First-principles data

## amorphous Ti51Pb49 oxide
r2SCAN+rVV10 results
remark: a learned potential made the glass
density (d): 6.557 g/cm³
tensile modulus: 57.6 GPa
mean cationic coordination number ⟨CN⟩: 5.34
average bond length: 2.197 angstrom
ΔE_form: -2.52 eV/atom

## silicon potassium phosphorus germanium oxide glass (Si0.57K0.18P0.13Ge0.12O1.795)
r2SCAN+rVV10 results
remark: a learned potential made the glass
density (d): 2.479 g/cm³
tensile modulus: 45.6 GPa
mean cationic coordination number ⟨CN⟩: 4.55
average bond length: 1.975 angstrom
ΔE_form: -2.66 eV/atom

## Ge5Sb2Te3 glass
r2SCAN+rVV10 results
remark: a learned potential made the glass
density (d): 5.566 g/cm³
tensile modulus: 36.6 GPa
mean number of nearest neighbours: 3.27
ΔE_form: 0.109 eV/atom

## amorphous Si54Y40B6 oxide
r2SCAN+rVV10 results
remark: a learned potential made the glass
density (d): 3.567 g/cm³
tensile modulus: 79.4 GPa
mean cationic coordination number ⟨CN⟩: 4.91
average bond length: 1.974 angstrom
ΔE_form: -3.31 eV/atom

## non-crystalline Fe-B-P (17 at.% B and 13 at.% P, balance Fe)
r²SCAN results
remark: a learned potential made the glass
density (d): 6.985 g/cm³
mean number of nearest neighbours: 11.8
average bond length: 2.466 angstrom
ΔE_form: -0.0819 eV/atom

## titanium hafnium zirconium niobium oxide glass (Ti0.39Hf0.31Zr0.19Nb0.11O2.055)
r2SCAN+rVV10 results
remark: a learned potential made the glass
density (d): 6.091 g/cm³
tensile modulus: 129 GPa
mean cationic coordination number ⟨CN⟩: 6.14
average bond length: 2.040 angstrom
ΔE_form: -3.44 eV/atom

## zinc silicon tungsten oxide glass (Zn0.74Si0.14W0.12O1.38)
r2SCAN+rVV10 results
remark: a learned potential made the glass
density (d): 5.508 g/cm³
tensile modulus: 85.9 GPa
mean cationic coordination number ⟨CN⟩: 4.39
average bond length: 1.922 angstrom
ΔE_form: -1.97 eV/atom

## Hf32.4Lu7.1O30.2N30.2 glass
r2SCAN+rVV10 results
remark: a learned potential made the glass
density (d): 10.01 g/cm³
tensile modulus: 162 GPa
mean cationic coordination number ⟨CN⟩: 5.88
average bond length: 2.165 angstrom
ΔE_form: -2.71 eV/atom

## Si26.4La10.3O53.9N9.5 glass
r2SCAN+rVV10 results
remark: a learned potential made the glass
density (d): 3.765 g/cm³
tensile modulus: 81.6 GPa
mean cationic coordination number ⟨CN⟩: 4.81
average bond length: 2.009 angstrom
ΔE_form: -2.90 eV/atom

## Si-Al-Sr-O glass (cation ratio Si:Al:Sr = 79:13:8)
r2SCAN+rVV10 results
remark: a learned potential made the glass
density (d): 2.507 g/cm³
tensile modulus: 70.0 GPa
mean cationic coordination number ⟨CN⟩: 4.19
average bond length: 1.762 angstrom
ΔE_form: -3.03 eV/atom

## tantalum lanthanum oxide glass (Ta0.62La0.38O2.12)
r2SCAN+rVV10 results
remark: a learned potential made the glass
density (d): 7.424 g/cm³
tensile modulus: 88.9 GPa
mean cationic coordination number ⟨CN⟩: 6.48
average bond length: 2.205 angstrom
ΔE_form: -3.35 eV/atom

## S-Ge-Si-Ga glass (33 at.% Ge, 15 at.% Si and 12 at.% Ga, balance S)
a learned potential results
mass per unit volume: 3.372 g/cm³
number density: 41.13 atoms/nm³
mean number of nearest neighbours per atom: 3.267

## amorphous Ge15Te51Se34
r2SCAN+rVV10 results
remark: a learned potential made the glass
density (d): 5.030 g/cm³
tensile modulus: 17.2 GPa
mean number of nearest neighbours: 2.40
average bond length: 2.585 angstrom
ΔE_form: -0.0122 eV/atom

## Ti-N glass (36 at.% N, balance Ti)
r²SCAN results
remark: a learned potential made the glass
density (d): 4.817 g/cm³
mean number of nearest neighbours: 10.4
average bond length: 2.586 angstrom
ΔE_form: -1.22 eV/atom

## non-crystalline B-W-Mo (32 at.% W and 28 at.% Mo, balance B)
r²SCAN results
remark: a learned potential made the glass
density (d): 12.39 g/cm³
mean number of nearest neighbours: 11.2
average bond length: 2.572 angstrom
ΔE_form: -0.0239 eV/atom

## amorphous Co72Ta11Fe10B7
r²SCAN results
remark: a learned potential made the glass
density (d): 10.03 g/cm³
mean number of nearest neighbours: 12.4
average bond length: 2.532 angstrom
ΔE_form: 0.0511 eV/atom

## amorphous Ni56B23Mo21
r²SCAN results
remark: a learned potential made the glass
density (d): 8.735 g/cm³
mean number of nearest neighbours: 11.8
average bond length: 2.449 angstrom
ΔE_form: -0.0573 eV/atom

## Te-As-Sb glass (26 at.% As and 24 at.% Sb, balance Te)
r2SCAN+rVV10 results
remark: a learned potential made the glass
density (d): 5.668 g/cm³
tensile modulus: 21.5 GPa
mean number of nearest neighbours: 2.67
average bond length: 2.772 angstrom
ΔE_form: 0.0522 eV/atom

## non-crystalline Fe-Nb-Si (17 at.% Nb and 14 at.% Si, balance Fe)
r²SCAN results
remark: a learned potential made the glass
density (d): 7.485 g/cm³
mean number of nearest neighbours: 12.5
average bond length: 2.644 angstrom
ΔE_form: -0.0164 eV/atom

## amorphous Fe49Co20Al16B15
r²SCAN results
remark: a learned potential made the glass
density (d): 6.774 g/cm³
mean number of nearest neighbours: 12.2
average bond length: 2.503 angstrom
ΔE_form: -0.0506 eV/atom

## zinc hafnium tin indium oxide glass (Zn0.47Hf0.24Sn0.23In0.06O1.5)
r2SCAN+rVV10 results
remark: a learned potential made the glass
density (d): 7.164 g/cm³
tensile modulus: 121 GPa
mean cationic coordination number ⟨CN⟩: 5.36
average bond length: 2.063 angstrom
ΔE_form: -2.25 eV/atom

## Se-Sb-Ge glass (17 at.% Sb and 6 at.% Ge, balance Se)
r2SCAN+rVV10 results
remark: a learned potential made the glass
density (d): 4.686 g/cm³
tensile modulus: 15.1 GPa
mean number of nearest neighbours: 2.34
average bond length: 2.495 angstrom
ΔE_form: -0.0685 eV/atom

## hafnium lanthanum silicon oxide glass (Hf0.52La0.25Si0.23O1.875)
r2SCAN+rVV10 results
remark: a learned potential made the glass
density (d): 7.010 g/cm³
tensile modulus: 105 GPa
mean cationic coordination number ⟨CN⟩: 5.93
average bond length: 2.150 angstrom
ΔE_form: -3.58 eV/atom

## Se-As-Sb glass (22 at.% As and 5 at.% Sb, balance Se)
r2SCAN+rVV10 results
remark: a learned potential made the glass
density (d): 4.479 g/cm³
tensile modulus: 14.8 GPa
mean number of nearest neighbours: 2.30
average bond length: 2.441 angstrom
ΔE_form: -0.00272 eV/atom